DFT results

Mn2Sc (Cmcm) was studied in r2SCAN, where its total magnetic moment per atom equals 0.00 Bohr magnetons per atom.

Within r2SCAN, Mg2SiO4 (R-3) is found to have a ρ of 2.69 g/cm³, a formation energy ΔEcp relative to the most competing phases of 44 meV per atom and a cohesive energy per atom of 5.81 eV/atom. As measured, Mg2SiO4 (Pnma) has a density of 3.2 g/cm³ (theoretical density).

TaGaSrBaO6 (F-43m) was studied in PBE0, where its formation enthalpy equals -2.86 eV/atom.

Within r2SCAN+D4, AuSbSe (Pca2_1) is found to have a G-modulus of 15 GPa and an E-modulus of 40 GPa.

Within r2SCAN+rVV10, VSbO5 (C2/c) is found to have an atomic volume of 13.3 A^3/atom.

Within r2SCAN+U, Ca2CoTeO6 (P21/c) is found to have an atomic volume of 11.8 A^3/atom.

Within r2SCAN+U, the (001) face of Cr2NiO7 (P2_1) is found to have an E_surf of 0.30 J m-2.

Within r2SCAN, InZn2Ag3 (P-3m1) is found to have an rms Fermi velocity of 12.93 10⁵ m/s, a plasma frequency for light polarized along a of 7.97 eV, a plasma frequency along the b axis of 7.97 eV and an ωp (E ∥ c) of 6.77 eV.

Within r2SCAN+rVV10, AlGa7Sb4As4 (Pm) is found to have a total magnetic moment per atom of 0.00 Bohr magnetons per atom.

Within r2SCAN, Be3Zn4Si3O13 (P-43n) is found to have a r²SCAN fraction of the positive part of CTE(300 K) compensated by modes with γi < 0 of 8 % and a fully quasi-harmonic mean linear thermal expansivity at T = 300 K computed with r2SCAN of 3.9 ppm/K.

Sn4Zn4K7Cs3Te17 (R3m) was studied in HSE06, where its computed lowest direct bandgap equals 1.38 eV.

TaAl2Dy4LiO12 (P-1) (gap: G0W0) was studied in derived from HSE06, and from the Bethe-Salpeter equation (on r2SCAN's bands, from G0W0's gap), with any spin-orbit correction, where its optical gap (first bright exciton, SOC-corrected) equals 5.45 eV.

In4Ir3Ru (Im-3m) was studied in r2SCAN+rVV10, where its atomic volume equals 16.4 A^3/atom.

ZnMgSiO4 (R3) was studied in first-order quasi-harmonic phonons in HSE06 (with r2SCAN's k-mesh correction), where its V(300 K) from first-order QHA with HSE06 equals 12.59 A^3/atom and its fraction of the positive contribution to thermal expansion canceled by modes with negative Grüneisen parameters at 300 K (HSE06) equals 58 %.

Within HSE06+D3, MgAl3NOF12 (Cm) is found to have a computed band gap of 4.48 eV.

La2CaC6 (P2_1/c) was studied in r2SCAN, where its G-modulus equals 39 GPa and its E-modulus equals 102 GPa.